Crystal	Space group	Case	Theory	Remark	Result
Cu4Sc3Y	P4/mmm	Hf-on-Sc substitution (site 1 of 3), 1 of 12 replaced	r2SCAN	-	lattice constant a 4.650 Å; lattice parameter c 6.624 Å; average bond length at the dopant site (8 nearest neighbors) 2.726 Å; ΔV_atom/V_atom -0.005 %
moganite (silica)	-	Li-on-Si substitution (site 2 of 2), 1 of 18 replaced	HSE06	-	substitution energy E_sub 11.33 eV
Ti4MgN5(010) slab	Immm	slab thickness = 6.3 Å	PET-MAD-S 1.6 (machine-learned potential)	-	surface energy per unit area 1.42 J m-2
WMg3O6	P21/c	vanadium-on-W substitution, 1 of 4 replaced	HSE06	-	computed widest band gap in the vicinity of the Fermi level 2.670 eV; computed gap between the highest occupied and lowest unoccupied levels 0.660 eV; total spin moment ms of the cell 1 μ_B; maximum local spin moment 0.266 μ_B
Rb3Bi	-	(110) film, about 10 Å thick, with K for the outermost Rb	PBEsol	doubtful	work function φ 2.79 eV
ordered WSe0.5Te1.5	P21/m	two-dimensional (2D) nanosheet, 1-layer slab	evGW0@PBEsol	-	computed electronic band gap 1.93 eV
Hf3BaN4	P63/mmc	-	rev-vdW-DF2	-	density of states N(E) averaged over approximately EF ± 0.4 eV 0.270 states/eV per atom
ordered PbSi1.5Ge2.5	Imm2	-	r2SCAN	-	formation energy 0.16 eV/atom